otherwise H-covered Si(001)-2×1, reaction SiH2Cl2(g) → SiH2Cl* + Cl* (dissociative adsorption) at the two atoms of one dimer (bare Si and bare Si), 2.36 nm² cell
functional: HSE06-D3(BJ)//r2SCAN+rVV10
remark: r2SCAN+rVV10 missed its lab check on barriers
activation energy from the adsorbed state: 0.01 eV
E<sub>TS</sub> − E(separated reactants): -0.52 eV
ΔE‡_rev: 2.07 eV
overall energy barrier (largest rise from any state to a later one): 0.01 eV

non-crystalline HfO<sub>2</sub> with 6.7 surface OH groups per square nanometer, reaction tBuCOOH → O2CtBu* + H* (by O-H scission; tBuCOOH = pivalic acid), supercell area of 1.19 nm²
functional: ωB97M-V//r2SCAN+rVV10
remark: r2SCAN+rVV10 missed its lab check on barriers; a lower path may exist; an unconfirmed saddle; one patch of a glass that a learned potential made; other bonds change too
activation barrier from the adsorbed state: 0.22 eV
energy of the transition state with respect to the separated reactants: -1.36 eV

otherwise H-covered Ge(001)-2×1, reaction H2S(g) → SH* + H* (dissociative adsorption) at the two atoms of one dimer (bare Ge and bare Ge), 2.56 nm² cell
functional: HSE06-D3(BJ)//r2SCAN+rVV10 with a ωB97M-V cluster correction
remark: r2SCAN+rVV10 missed its lab check on barriers
activation energy from the adsorbed state: 0.50 eV
E<sub>TS</sub> − E(separated reactants): -0.20 eV
ΔE‡_rev: 1.72 eV

α-cristobalite SiO<sub>2</sub>(101) with a single-silanol surface concentration of 4.9 × 10¹⁴ cm⁻², reaction O-H* + TiF4 → O-TiF3* + HF (first ligand exchange), simulation cell of area 1.63 nm²
functional: r2SCAN+rVV10
remark: this method missed its lab check on barriers
activation energy from the adsorbed state: 0.76 eV
barrier height measured from the separated reactants: -0.33 eV
activation barrier for the reverse reaction, starting from the adsorbed products: 0.54 eV
overall energy barrier including desorption (largest rise from any state to a subsequent one): 1.02 eV

a-Si<sub>3</sub>N<sub>4</sub> slab terminated by NH<sub>2</sub> (4.3 nm⁻²) and NH (4.3 nm⁻²), reaction N-H* + AlMe3 → N-AlMe2* + CH4 (AlMe3 = trimethylaluminium), supercell area of 1.16 nm²
functional: ωB97M-V//r2SCAN+rVV10
remark: r2SCAN+rVV10 missed its lab check on barriers; its edge-sharing tetrahedra may be unusually reactive; one patch of a glass that a learned potential made; the slab has a lower form
activation barrier from the adsorbed state: 1.20 eV
energy of the transition state with respect to the separated reactants: -0.46 eV

TiN (100), bare, reaction HfCp(NMe2)3 → C11H22HfN3* + H* (by C-H scission, with the H going to the surface's N; HfCp(NMe2)3 = (cyclopentadienyl)tris(dimethylamido)hafnium), supercell area of 1.16 nm²
functional: r2SCAN+rVV10
remark: this method missed its lab check on barriers; crowded by its periodic images
activation barrier from the adsorbed state: 1.22 eV
energy of the transition state with respect to the separated reactants: -0.91 eV

otherwise H-covered Si(001)-2×1, with its top layer of Ge, reaction SiHCl* → Si* + HCl(g) (elimination from an adsorbed fragment; the group's Cl leaves with one of its own H atoms) bridging the two atoms of one dimer (Ge and Ge), 2.36 nm² cell
functional: rev-vdW-DF2//r2SCAN+rVV10
remark: not checked against measurements
forward activation energy: 2.38 eV
E<sub>a</sub>,rev (from adsorbed products): 0.41 eV

bare (0001) face of alpha-phase Al<sub>2</sub>O<sub>3</sub>, etch step CF4(g) → CF2 (on 1 O) + 2 F (each on 1 Al) (CF4 breaking its C-F bond), cell area 1.37 nm²
functional: HSE06-D3(BJ)//r2SCAN+rVV10
remark: not checked against measurements
activation energy from the adsorbed state: 1.90 eV
E<sub>TS</sub> − E<sub>separated</sub> reactants: 1.56 eV
activation barrier in the reverse direction: 3.79 eV
overall barrier (largest rise from any state to a later one): 1.90 eV

adsorbate-free, TiO<sub>2</sub>-terminated (001) slab of tetragonal SrTiO<sub>3</sub>, etch step *OH + *OH → *O + H2O(g) (H2O forming from OH and a neighbouring OH; once the site has reacted with 2 HF), cell area 1.21 nm²
functional: HSE06-D3(BJ)//r2SCAN+rVV10
remark: not checked against measurements; the initial surface may have a lower form
barrier height: 0.92 eV
reverse activation barrier relative to the adsorbed products: 0.09 eV
overall barrier including desorption (largest rise from any state to a later one): 1.38 eV

native oxide of tungsten, modeled as amorphous WO<sub>3</sub> with 4.1 OH per nm², reaction Hacac → acac* + H* (by O-H scission; Hacac = acetylacetone (enol)), supercell area of 1.46 nm²
functional: HSE06-D3(BJ)//r2SCAN+rVV10
remark: r2SCAN+rVV10 missed its lab check on barriers; from a constrained structure, not a true saddle; one patch of a glass that a learned potential made
activation barrier from the adsorbed state: 0.84 eV
energy of the transition state with respect to the separated reactants: -0.23 eV

amorphous Ta<sub>2</sub>O<sub>5</sub> with 4.7 OH per square nanometre, following O-H* + MoO<sub>2</sub>Cl<sub>2</sub> → O-MoO<sub>2</sub>Cl* + HCl, reaction MoO2Cl* + H2 → MoHO2* + HCl, supercell area of 1.27 nm²
functional: HSE06-D3(BJ)//r2SCAN+rVV10
remark: not checked against measurements; one patch of a glass that a learned potential made; the precursor's own reaction is doubtful; the reference surface relaxed to a lower form; the slab has a lower form
activation barrier from the adsorbed state: 1.43 eV
energy of the transition state with respect to the separated reactants: 1.32 eV
reaction energy from the separated reactants to the adsorbed products: 0.95 eV
reaction energy to the fully separated products, referenced to the separated reactants: 1.36 eV
E<sub>des</sub> of the gaseous product: 0.41 eV

GaN (0001) face covered with adsorbed hydrogen, reaction H* + H* → H2(g) (recombinative desorption) at two neighbouring top atoms (Al-H and Ga-H), H-covered to 0.75 monolayer, 1.05 nm² periodic surface cell
functional: rev-vdW-DF2//r2SCAN+rVV10
remark: r2SCAN+rVV10 missed its lab check on barriers
forward activation energy: 1.77 eV
E<sub>a</sub>,rev (from adsorbed products): 0.02 eV
overall energy barrier including desorption (largest rise from any state to a later one): 1.98 eV

(110)-oriented MgF<sub>2</sub> surface, ligand transfer F* + Si(CH3)4 → CH3* + SiF(CH3)3, which hands CH3 to a top Mg atom (originally bonded to 5 F), cell area 1.58 nm²
functional: rev-vdW-DF2//r2SCAN+rVV10
remark: r2SCAN+rVV10 missed its lab check on barriers
activation energy from the adsorbed state: 2.44 eV
E<sub>TS</sub> − E<sub>separated</sub> reactants: 1.70 eV
reverse activation barrier relative to the adsorbed products: 0.65 eV
overall barrier including desorption (largest rise from any state to a later one): 2.44 eV

2×1 reconstruction of the clean Si(001) surface, reaction In (second layer) + Si (top layer) → In (top layer) + Si (second layer) (direct exchange between the top two layers; the two bonded atoms swap places directly, with no adatom or vacancy to help), surface supercell of 2.36 nm²
functional: r2SCAN+rVV10
remark: not checked against measurements; the surface rearranged as it relaxed
forward activation energy: 1.06 eV
ΔE‡_rev: 1.72 eV

pristine Co(0001), reaction Mo(MeCp)(CO)2(NO) → Mo(MeCp)(CO)2* + NO* (Mo(MeCp)(CO)2(NO) = dicarbonyl(methylcyclopentadienyl)(nitrosyl)molybdenum), supercell area of 0.84 nm²
functional: r2SCAN+rVV10
remark: this method missed its lab check on barriers; a higher saddle may lie on the way; other bonds change too
activation barrier from the adsorbed state: 0.59 eV
energy of the transition state with respect to the separated reactants: -2.66 eV

(3 NH<sub>2</sub> + 1 NH<sub>3</sub>) per 4 top Al atoms on AlN(0001), reaction N-H* + HfCp(NMe2)3 → N-Hf(NMe2)3* + CpH (HfCp(NMe2)3 = (cyclopentadienyl)tris(dimethylamido)hafnium), supercell area of 1.00 nm²
functional: r2SCAN+rVV10
remark: this method missed its lab check on barriers; a lower path may exist; the polar slab has an unscreened field
activation barrier from the adsorbed state: 3.27 eV
energy of the transition state with respect to the separated reactants: 2.48 eV

clean InP(001)-2×4 with mixed dimers, reaction H2O(g) → OH* + H* (dissociative adsorption; OH goes to the In atom and H to the P atom) at the two atoms of one dimer (bare In and bare P), 2.77 nm² cell
functional: HSE06-D3(BJ)//r2SCAN+rVV10
remark: r2SCAN+rVV10 missed its lab check on barriers
activation energy from the adsorbed state: 0.97 eV
E<sub>TS</sub> − E(separated reactants): 0.41 eV
ΔE‡_rev: 0.79 eV

HfF4(100) with one added HfF4 unit, ligand transfer F* + AlCl(CH3)2 → Cl* + AlF(CH3)2, which hands Cl to the added Hf atom (originally bonded to 6 F), 1.52 nm² cell
functional: ωB97M-V//r2SCAN+rVV10
remark: r2SCAN+rVV10 missed its lab check on barriers; a barrierless path may exist; a higher saddle may lie on the way; a lower path may exist
activation energy from the adsorbed state: 0.31 eV
E<sub>TS</sub> − E<sub>separated</sub> reactants: -1.38 eV
reverse activation barrier relative to the adsorbed products: 0.53 eV
overall barrier including desorption (largest rise from any state to a later one): 1.94 eV

pristine Mo(110), reaction Mo(NMe2)4 → Mo(NMe2)3* + NMe2* (Mo(NMe2)4 = tetrakis(dimethylamido)molybdenum), supercell area of 1.12 nm²
functional: rev-vdW-DF2//r2SCAN+rVV10
remark: r2SCAN+rVV10 missed its lab check on barriers; a higher saddle may lie on the way; other bonds change too; the adsorbed molecule has a nearly broken bond
activation barrier from the adsorbed state: 0.05 eV

Hf<sub>2</sub>Si<sub>2</sub>O<sub>5</sub>N<sub>2</sub> glass, reaction Si-N + H2O → Si-OH + H-N of one molecule with one Si-N bond, one reaction site chosen for its low-lying saddle point, scissile bond 1.69 Å, target Si with a first shell of 3 O and 1 N, leaving N with 1 Si and 3 Hf at 95°, 97° and 138° to the scissile bond
functional: r2SCAN on r2SCAN+rVV10 geometries
remark: barely checked against measurements; a learned potential made the glass; other bonds change too; probably about 0.2 eV too low, to judge by coupled cluster on molecules; the search is unsure in glasses with a metal; includes the molecule's move from another atom, where it may react more easily; the attacked bond doesn't fully break
activation energy relative to the molecule's lowest-energy state next to the bond: 0.82 eV

pristine W(110), reaction [C2H3O2]* + HfCp2Cl2 → Cl* + [C2H3O2]Hf(C5H5)2Cl* (HfCp2Cl2 = dichlorobis(cyclopentadienyl)hafnium) at a full inhibitor layer of acetic acid (bound by AcOH → C2H3O2* + ½ H2; 7.4 per nm²), less one molecule per cell,, supercell area of 1.48 nm²
functional: rev-vdW-DF2//r2SCAN+rVV10
remark: not checked against measurements; a structure isn't fully relaxed; from a constrained structure, not a true saddle; its electronic state is in doubt; the true top may be higher
activation barrier from the adsorbed state: 2.20 eV

MgAl<sub>2</sub>O<sub>4</sub> glass, reaction Mg-O + H2O → Mg-OH + H-O of one molecule with one Mg-O bond, a single bond of length 2.27 Å selected for low TS energy, target Mg bound to 5 O, departing O bound to 2 Al plus 2 Mg at 86°, 89° and 127° from the bond
functional: rev-vdW-DF2 on r2SCAN+rVV10 geometries
remark: barely checked against measurements; a learned potential made the glass; other bonds change too; probably about 0.2 eV too low, to judge by coupled cluster on molecules; the search is unsure in glasses with a metal; next to no barrier is left with zero-point energy
activation energy relative to the molecule's lowest-energy state next to the bond: -0.01 eV

clean Si<sub>0.75</sub>Ge<sub>0.25</sub>(001) surface with (2×1) periodicity, reaction PH3(g) → PH2* + H* (dissociative adsorption) at the two atoms of one dimer (bare Si and bare Si), surface supercell of 2.41 nm²
functional: rev-vdW-DF2//r2SCAN+rVV10
remark: r2SCAN+rVV10 missed its lab check on barriers; one random arrangement of the alloy
activation energy from the adsorbed state: 0.85 eV
E<sub>TS</sub> − E(separated reactants): -0.38 eV
ΔE‡_rev: 1.70 eV